- 2×1-reconstructed (100) face of germanium with each row consisting of identically oriented OH–Ge–Ge–H dimers, gain peak (mostly the antisymmetric C-H stretch of CH3 bonded to N; the 2nd highest in wavenumber of 3 such) in the infrared difference spectrum (after less before, reacting groups only, field normal to the surface, 20 cm-1 line width) of the step O-H* + Hf(NMe2)4 → O-Hf(NMe2)3* + HNMe2, cell area 1.3 nm²: r2SCAN+rVV10 (remark: the product may have lower forms) harmonic wavenumber 3015 cm^-1
- α-cristobalite SiO2(101) with 4.9 single silanols per nm², band of the bend of OH bonded to Si (the lower in wavenumber of 2 such; 3 modes per cell) at the reacting site after the step O-H* + SiPh(OMe)3 → O-SiPh(OMe)2* + MeOH, 1.6 nm² cell: rev-vdW-DF2 (remark: such values missed their lab check in r2SCAN+rVV10; the product may have lower forms) harmonic vibrational frequency (intensity-weighted average) 912 cm^-1
- monoclinic HfO2 in P21/c, C on O's site next to Lu on Hf's site, charge +2, at a 3-fold site of O, C1 symmetry, local vibrational mode: the highest of 2, mainly a stretch of O-C: HSE06 at r2SCAN's lattice (remark: its lab check passed, but had no case like this) harmonic wavenumber 1126 cm^-1
- bare Si(001) slab with the (2×1) reconstruction, band of the Ge-H stretch of GeH bonded to three Si (one mode per cell) at the reacting site after the step AsH3(g) → AsH2* + H* (at neighbouring atoms of two dimers in one row (bare Si and bare Ge)), cell area 2.4 nm²: r2SCAN+rVV10 (remark: the product may have lower forms) harmonic wavenumber 2094 cm^-1, anharmonic frequency (Morse estimate) 2014 cm^-1, harmonic frequency with H replaced by D 1491 cm^-1
- IGZO (InGaZnO4) in P2/m, (W_{In}–O_{i}) defect complex, Ga and Zn ordered in rows, charge +3, C1 symmetry, local vibrational mode: the only one found about its light atoms, mainly a stretch of O-O: HSE06 at r2SCAN's lattice (remark: its lab check passed, but had no case like this; further local modes may be missing) harmonic wavenumber 1079 cm^-1
- clean AlAs(110), band of the bend of AsH bonded to Al and C (the higher in wavenumber of 2 such; one mode per cell) at the reacting site after the step AsH2C(CH3)3(g) → AsHC(CH3)3* + H* (at two bonded surface atoms (bare Al and bare As)), 1.4 nm² cell: rev-vdW-DF2 (remark: the product may have lower forms) harmonic wavenumber 700 cm^-1
- wurtzite gallium nitride, (Be_{Ga}–O_{N}) defect complex, charge 0, C3v symmetry, local vibrational mode: the highest of 4, 2-fold degenerate: PBEsol at r2SCAN's lattice (remark: may lie within the host's longitudinal optical band) harmonic wavenumber 733 cm^-1
- theta-alumina in C2/m, (H_{i}–H_{i}) defect complex, charge 0, Cs symmetry, local vibrational mode: the 2nd highest of 5, mainly a rattling of the whole H2 molecule: HSE06 at r2SCAN's lattice harmonic wavenumber 1276 cm^-1